Relaxed structures from a DFT study of a free-standing (111) film of 5 cation layers cut from polar orthorhombic (Pca21) HfO2; polar axis c, 1×2 cell, with 1 × (O²⁻ added on the positive face and O²⁻ taken off on the negative face) per 90 Å² cell

They can include metastable forms, forms that only their symmetry keeps from distorting, and reference structures, such as a clean host or a free molecule. Many lattices were held, and may come from another functional. Learned potentials proposed many of the starting structures, and made any amorphous part.

A film (40 Hf and 80 O atoms), relaxed in r2SCAN+rVV10:
120
Lattice="7.1084 0 0 7.0753 12.638 0 0 0 28" pbc="T T F"
O 8.833 5.092 7.015
O 12.292 11.566 7.043
O 4.552 6.422 7.141
O 3.495 2.226 7.165
O 8.371 12.345 7.185
O 7.061 8.945 7.308
O 7.238 2.329 7.741
O 5.38 3.833 7.824
O 10.564 8.87 7.752
Hf 6.936 11.142 7.899
Hf 1.908 1.403 8.032
Hf 3.552 4.93 7.987
Hf 5.208 1.787 8.124
Hf 5.389 7.904 8.063
Hf 7.418 4.437 8.177
Hf 10.876 10.85 8.317
Hf 8.67 8.156 8.356
O 7.03 6.59 8.629
O 3.587 0.232 8.805
O 8.778 10.317 8.9
O 12.593 9.967 9.045
O 2.064 3.636 9.1
O 6.442 0.063 9.216
O 9.687 6.589 9.243
O 4.552 5.155 9.767
O 4.627 2.176 10.022
O 1.623 1.293 10.107
O 5.137 7.684 10.101
O 7.935 8.409 10.214
O 7.117 4.513 10.32
O 10.759 10.901 10.446
Hf 6.938 6.66 10.82
Hf 3.484 0.426 10.881
Hf 7.131 0.226 11.145
Hf 8.757 3.273 11.108
Hf 5.261 3.776 11.105
Hf 10.629 6.442 11.089
Hf 12.354 9.574 11.119
Hf 8.907 10.006 11.059
O 6.906 10.785 11.213
O 3.203 4.454 11.65
O 10.435 8.561 11.627
O 6.928 2.248 11.684
O 8.989 12.01 11.826
O 8.6 6.45 11.944
O 5.155 0.169 11.953
O 5.518 5.713 12.007
O 2.85 1.939 12.226
O 6.305 8.255 12.293
O 8.038 4.013 13.033
O 11.658 10.327 13.004
O 5.128 3.355 13.122
O 8.657 9.671 13.088
O 7.213 0.247 13.394
O 10.734 6.602 13.387
Hf 6.974 2.408 13.83
Hf 10.528 8.707 13.803
Hf 8.892 5.644 13.879
Hf 12.417 11.976 13.922
Hf 8.741 11.6 14.014
O 3.346 0.093 14.123
Hf 3.561 2.205 14.123
Hf 5.208 5.317 14.058
Hf 7.067 8.489 14.144
O 6.911 6.412 14.237
O 3.341 4.25 14.647
O 6.854 10.563 14.606
O 5.407 1.362 14.788
O 8.959 7.702 14.795
O 1.577 2.129 14.898
O 5.08 8.447 14.953
O 6.355 3.951 15.21
O 9.89 10.265 15.18
O 8.167 12.263 15.943
O 8.695 5.366 16.033
O 4.599 5.994 15.99
O 12.169 11.704 16.013
O 3.641 2.244 16.358
O 7.12 8.551 16.37
Hf 6.913 10.728 16.715
Hf 1.771 1.322 16.842
Hf 3.425 4.413 16.756
Hf 8.741 7.29 16.941
Hf 5.28 7.654 16.94
Hf 5.194 0.962 16.985
O 6.898 2.077 17.036
Hf 7.125 4.187 17.052
O 10.433 8.427 17.104
Hf 10.537 10.554 17.069
O 6.849 6.211 17.575
O 10.395 12.597 17.608
O 8.971 3.392 17.736
O 12.436 9.799 17.789
O 8.533 10.305 17.832
O 5.129 4.015 17.863
O 10.052 5.987 18.112
O 13.547 12.266 18.069
O 1.513 1.137 18.885
O 8.225 7.868 18.851
O 4.776 1.534 19.024
O 5.214 7.545 19.084
O 7.197 4.294 19.305
O 10.483 10.625 19.252
Hf 6.992 6.337 19.691
Hf 3.294 0.092 19.793
Hf 5.292 3.452 19.795
Hf 12.083 9.481 19.846
Hf 8.698 9.608 19.796
Hf 1.663 2.88 19.902
Hf 6.832 0.172 19.955
O 3.329 4.078 20.049
Hf 10.508 6.299 20.02
O 8.424 11.679 20.4
O 6.822 9.376 20.549
O 12.229 11.857 20.526
O 6.848 2.146 20.616
O 5.3 5.495 20.602
O 10.387 8.448 20.559
O 8.66 6.106 20.767
O 2.773 1.59 20.985

A film (40 Hf and 80 O atoms), relaxed in r2SCAN+rVV10:
120
Lattice="7.1084 0 0 7.0753 12.638 0 0 0 28.1" pbc="T T F"
O 5.828 0.162 6.975
O 3.56 2.458 7.347
O 8.775 5.592 7.307
O 8.787 12.255 7.35
O 4.367 6.579 7.36
O 7.096 8.706 7.41
O 7.383 2.396 7.875
O 5.513 3.943 7.884
O 10.174 8.944 7.968
Hf 6.819 11.501 8.022
Hf 5.359 1.754 8.135
Hf 5.301 8.117 8.15
Hf 2.056 1.51 8.176
Hf 3.665 4.907 8.194
Hf 8.627 7.56 8.182
Hf 7.424 4.5 8.378
O 12.314 10.294 8.436
Hf 10.215 10.966 8.388
O 6.846 6.506 8.833
O 3.721 0.267 8.905
O 2.124 3.676 9.193
O 8.437 10.848 9.336
O 6.462 0.217 9.436
O 9.652 6.417 9.543
O 4.644 5.199 9.917
O 4.648 2.213 10.149
O 8.041 8.359 10.138
O 1.705 1.318 10.23
O 5.137 7.915 10.17
O 7.164 4.494 10.478
O 10.688 10.8 10.465
Hf 6.948 6.746 10.945
Hf 3.549 0.441 10.988
Hf 8.806 3.28 11.235
Hf 5.298 3.76 11.235
Hf 8.817 9.905 11.152
Hf 0.123 0.209 11.322
Hf 10.647 6.451 11.282
Hf 12.257 9.659 11.329
O 6.824 10.769 11.368
O 6.98 2.222 11.826
O 3.239 4.453 11.783
O 10.433 8.532 11.84
O 9.039 11.986 11.977
O 5.184 0.116 12.08
O 5.527 5.761 12.142
O 8.585 6.475 12.117
O 2.895 1.929 12.359
O 6.334 8.298 12.388
O 8.078 3.999 13.158
O 8.635 9.669 13.224
O 11.62 10.332 13.172
O 5.162 3.359 13.254
O 7.239 0.244 13.536
O 10.722 6.582 13.567
Hf 7.002 2.41 13.966
Hf 8.879 5.639 14.029
Hf 10.498 8.693 13.976
Hf 8.768 11.591 14.137
Hf 12.437 11.987 14.074
Hf 5.212 5.316 14.189
O 3.367 0.093 14.282
Hf 3.58 2.203 14.26
Hf 7.062 8.492 14.275
O 6.905 6.419 14.378
O 6.85 10.568 14.743
O 3.357 4.239 14.791
O 5.429 1.36 14.92
O 8.942 7.704 14.949
O 1.598 2.126 15.035
O 5.082 8.442 15.079
O 6.388 3.956 15.339
O 9.881 10.261 15.332
O 4.617 5.986 16.134
O 8.174 12.263 16.079
O 8.706 5.369 16.177
O 12.178 11.705 16.16
O 3.658 2.24 16.501
O 7.12 8.555 16.509
Hf 3.438 4.411 16.896
Hf 6.925 10.729 16.854
Hf 1.783 1.316 16.978
Hf 5.206 0.962 17.131
Hf 8.743 7.291 17.088
Hf 5.287 7.652 17.079
O 6.91 2.076 17.171
Hf 7.136 4.185 17.191
O 10.441 8.424 17.237
Hf 10.544 10.555 17.215
O 6.86 6.21 17.718
O 10.405 12.595 17.753
O 8.981 3.39 17.874
O 12.442 9.799 17.93
O 5.142 4.011 18.002
O 8.541 10.302 17.978
O 13.559 12.264 18.212
O 10.062 5.988 18.253
O 1.522 1.136 19.024
O 8.232 7.869 18.996
O 4.789 1.532 19.166
O 5.223 7.544 19.223
O 7.207 4.293 19.447
O 10.491 10.623 19.395
Hf 7.001 6.335 19.834
Hf 3.303 0.091 19.936
Hf 5.303 3.451 19.936
Hf 8.705 9.608 19.942
Hf 1.673 2.879 20.039
Hf 12.092 9.479 19.987
Hf 6.841 0.171 20.098
O 3.34 4.077 20.187
Hf 10.517 6.298 20.161
O 8.434 11.679 20.545
O 5.309 5.493 20.742
O 10.397 8.446 20.701
O 6.829 9.376 20.695
O 12.238 11.857 20.669
O 6.859 2.146 20.757
O 8.67 6.104 20.907
O 2.784 1.591 21.125
